Simulation summary

DFT (r2SCAN) gives Ir6FeTi [P4/mmm, No. 123] an electrons per atom (filled shells, Ti 3d) of 2.8, a band centre from the Fermi level (filled shells, Ti 3d) of -2.64 eV, an electrons per atom (filled shells, Fe 3d) of 6.5, a band centre from the Fermi level (filled shells, Fe 3d) of -3.62 eV, an electrons per atom (filled shells, Ir 5d) of 7.9 and a band centre from the Fermi level (filled shells, Ir 5d) of -3.41 eV.
DFT (r2SCAN) predicts that LaAuZn2 [F-43m] has an electrons per atom (filled shells, La 5d) of 3.2, a band centre from the Fermi level (filled shells, La 5d) of -2.27 eV, an electrons per atom (filled shells, La 4f) of 0.2, a band centre from the Fermi level (filled shells, La 4f) of -2.13 eV, an electrons per atom (filled shells, Au 5d) of 9.6 and a band centre from the Fermi level (filled shells, Au 5d) of -4.63 eV.
DFT (r2SCAN) gives Cu2Ni5Mo [I4/mmm, No. 139] an electrons per atom (filled shells, Mo 4d) of 5.4, a band centre from the Fermi level (filled shells, Mo 4d) of -3.72 eV, an electrons per atom (filled shells, Ni 3d) of 8.8, a band centre from the Fermi level (filled shells, Ni 3d) of -2.13 eV, an electrons per atom (filled shells, Cu 3d) of 9.8 and a band centre from the Fermi level (filled shells, Cu 3d) of -2.84 eV.
DFT (r2SCAN) gives Mo2Tl2O7 [P-1, No. 2] an electrons per atom (filled shells, Tl 6s) of 1.9, a band centre from the valence band top (filled shells, Tl 6s) of -2.37 eV, an electrons per atom (filled shells, Tl 6p) of 0.5, a band centre from the valence band top (filled shells, Tl 6p) of -3.23 eV, an electrons per atom (filled shells, Mo 4d) of 3.4 and a band centre from the valence band top (filled shells, Mo 4d) of -4.27 eV.
r²SCAN+rVV10 predicts that Zn2KRbBr6 [C2/c, No. 15] has an electrons per atom (filled shells, Rb 4p) of 6.0, a band centre from the valence band top (filled shells, Rb 4p) of -9.14 eV, an electrons per atom (filled shells, K 3p) of 6.0, a band centre from the valence band top (filled shells, K 3p) of -12.09 eV, an electrons per atom (filled shells, Zn 3d) of 10 and a band centre from the valence band top (filled shells, Zn 3d) of -5.44 eV.
DFT (r2SCAN) gives antiperovskite NiFe3N an electrons per atom (filled shells, Fe 3d) of 6.6, a band centre from the Fermi level (filled shells, Fe 3d) of -3.13 eV, an electrons per atom (filled shells, Ni 3d) of 8.8, a band centre from the Fermi level (filled shells, Ni 3d) of -2.08 eV, an electrons per atom (filled shells, N 2p) of 4.4 and a band centre from the Fermi level (filled shells, N 2p) of -7.01 eV.
DFT (r2SCAN) predicts that La3Ca2Si3O13 [P63/m, No. 176] has an electrons per atom (filled shells, La 5d) of 1.1, a band centre from the valence band top (filled shells, La 5d) of -2.40 eV, an electrons per atom (filled shells, La 4f) of 0.2, a band centre from the valence band top (filled shells, La 4f) of -1.44 eV, an electrons per atom (filled shells, Si 3p) of 0.9 and a band centre from the valence band top (filled shells, Si 3p) of -3.38 eV.
DFT (r2SCAN) gives Ba2Au3InGa4 [P-4m2] an electrons per atom (filled shells, Ba 5p) of 5.9, a band centre from the Fermi level (filled shells, Ba 5p) of -13.45 eV, an electrons per atom (filled shells, Au 5d) of 9.6, a band centre from the Fermi level (filled shells, Au 5d) of -4.84 eV, an electrons per atom (filled shells, In 5s) of 1.1 and a band centre from the Fermi level (filled shells, In 5s) of -5.74 eV.
r²SCAN+rVV10 gives Ba6PtP [C2/m] an electrons per atom (filled shells, Ba 5p) of 6.0, a band centre from the Fermi level (filled shells, Ba 5p) of -14.45 eV, an electrons per atom (filled shells, Pt 5d) of 9.5, a band centre from the Fermi level (filled shells, Pt 5d) of -3.13 eV, an electrons per atom (filled shells, P 3p) of 5.0 and a band centre from the Fermi level (filled shells, P 3p) of -2.08 eV.
r²SCAN+rVV10 predicts that Th4GeTe4 [C2/m, No. 12] has an electrons per atom (filled shells, Th 6d) of 2.8, an electrons per atom (filled shells, Th 5f) of 0.5, a band centre from the Fermi level (filled shells, Th 5f) of -1.99 eV, an electrons per atom (filled shells, Ge 4s) of 1.2, a band centre from the Fermi level (filled shells, Ge 4s) of -8.38 eV and an electrons per atom (filled shells, Ge 4p) of 2.8.
DFT (r2SCAN) predicts that Ga3IrRu2 [P4/mmm, No. 123] has an electrons per atom (filled shells, Ru 4d) of 7.5, a band centre from the Fermi level (filled shells, Ru 4d) of -2.07 eV, an electrons per atom (filled shells, Ir 5d) of 8.1, a band centre from the Fermi level (filled shells, Ir 5d) of -3.00 eV, an electrons per atom (filled shells, Ga 4s) of 0.9 and a band centre from the Fermi level (filled shells, Ga 4s) of -7.74 eV.
r²SCAN+rVV10 predicts that C8H16Au2N8Ni [C2/m] has an electrons per atom (filled shells, Ni 3d) of 8.3, a band centre from the valence band top (filled shells, Ni 3d) of -1.82 eV, an electrons per atom (filled shells, Au 5d) of 9.5, a band centre from the valence band top (filled shells, Au 5d) of -3.99 eV, an electrons per atom (filled shells, C 2p) of 2.7 and a band centre from the valence band top (filled shells, C 2p) of -5.48 eV.